compound, space group, system, theory, result, lab value
La2MgPdO6, P21/c, -, DFT-r2SCAN, density 6.80 g/cm³; energy above competing phases -72 meV/atom; cohesive energy 5.77 eV/atom, -
WHf₂C₃, "P6₃/mmc, hexagonal", -, DFT-r2SCAN, density 13.78 g/cm³; cohesive energy 8.03 eV/atom; states at Fermi level 0.023 per eV per atom, -
Ga₈TlLi₇Te₁₆, "P4̄, tetragonal", -, DFT-r2SCAN, density 4.71 g/cm³; energy above competing phases 43 meV/atom; cohesive energy 2.92 eV/atom, -
Pd₃Ac, "Pm3̄m, cubic", -, DFT-r2SCAN, density 11.51 g/cm³; cohesive energy 4.71 eV/atom; states at Fermi level 0.214 per eV per atom, -
Ga₅Cu₃As₂Te₆, "I4̄3m, cubic", -, r²SCAN+rVV10, density 5.85 g/cm³; energy above competing phases 13 meV/atom; cohesive energy 3.37 eV/atom, -
Os₂Ti₃C₂, "R3̄m, rhombohedral", -, DFT-r2SCAN, density 10.63 g/cm³; cohesive energy 7.05 eV/atom; states at Fermi level 0.478 per eV per atom, -
S6O17, P1, -, DFT-r2SCAN, density 2.33 g/cm³; energy above competing phases 27 meV/atom; cohesive energy 3.95 eV/atom, -
Sb₂Po₃, "R3̄m, rhombohedral", -, r²SCAN+D4, density 8.28 g/cm³; energy above competing phases -8 meV/atom; states at Fermi level 0.01 per eV per atom, -
MnCo2As, Fm-3m, -, DFT-r2SCAN, density 8.72 g/cm³; energy above competing phases 60 meV/atom; cohesive energy 4.08 eV/atom; states at Fermi level 0.28 per eV per atom, -
Cu₂AgSbSe₄, "I4̄2m, tetragonal", -, DFT-r2SCAN, density 5.78 g/cm³; energy above competing phases 15 meV/atom; cohesive energy 3.12 eV/atom, -
InAgSr₄Te₂O₁₂, "P1̄, triclinic", -, DFT-r2SCAN, density 6.15 g/cm³; energy above competing phases 1 meV/atom; cohesive energy 4.67 eV/atom, -
WPaBaN₄, "P4/nmm, tetragonal", -, r²SCAN+rVV10, density 9.81 g/cm³; energy above competing phases -36 meV/atom; cohesive energy 6.60 eV/atom; states at Fermi level 0.55 per eV per atom, -
CoMg₂LiAs₂, "P4̄m2, tetragonal", -, r²SCAN+rVV10, density 3.96 g/cm³; cohesive energy 3.19 eV/atom; states at Fermi level 0.054 per eV per atom, -
LaCoC2, Amm2, -, DFT-r2SCAN, density 6.77 g/cm³; energy above competing phases 21 meV/atom; cohesive energy 6.26 eV/atom; states at Fermi level 0.30 per eV per atom, -
InP, P42/mnm, -, r²SCAN+rVV10, density 4.51 g/cm³; energy above competing phases 79 meV/atom; cohesive energy 3.37 eV/atom, "InP (F-43m): cohesive energy 3.36 eV per atom (atomisation enthalpy); InP (cubic -43m, F-43m): density 4787 kg/m³"
TiSb12O20, I23, -, DFT-r2SCAN, density 6.09 g/cm³; cohesive energy 4.29 eV/atom, -
ZrY₄N₅, "I4/m, tetragonal", -, DFT-r2SCAN, density 6.13 g/cm³; energy above competing phases 9 meV/atom; cohesive energy 6.58 eV/atom; states at Fermi level 0.15 per eV per atom, -
PbK₄F₆, "R3̄c, rhombohedral", -, r²SCAN+rVV10, density 3.85 g/cm³; energy above competing phases 61 meV/atom; cohesive energy 3.90 eV/atom, -
PbZr₃B₅, "P6̄m2, hexagonal", -, DFT-r2SCAN, density 7.66 g/cm³; energy above competing phases 40 meV/atom; cohesive energy 6.54 eV/atom; states at Fermi level 0.25 per eV per atom, -
Ba21P4S14, C2/m, no spin, r²SCAN+rVV10, density 3.99 g/cm³; cohesive energy 4.72 eV/atom; states at Fermi level 0.093 per eV per atom, -
Zn₂CuSc₃N, "Imma, orthorhombic", -, DFT-r2SCAN, density 5.41 g/cm³; energy above competing phases 14 meV/atom; cohesive energy 4.26 eV/atom; states at Fermi level 0.60 per eV per atom, -
Re4TcC3, Cmcm, -, DFT-r2SCAN, density 16.34 g/cm³; energy above competing phases 154 meV/atom; cohesive energy 7.34 eV/atom; states at Fermi level 0.34 per eV per atom, -
ZrSi, "Immm, orthorhombic", -, DFT-r2SCAN, density 5.52 g/cm³; energy above competing phases 47 meV/atom; cohesive energy 6.11 eV/atom; states at Fermi level 0.28 per eV per atom, ZrSi (phase not stated): density 5.56 g/cm³ (X-ray)
GeSi₈C₉, "P31m, trigonal", -, r²SCAN+rVV10, density 3.57 g/cm³; energy above competing phases 43 meV/atom; cohesive energy 6.47 eV/atom, -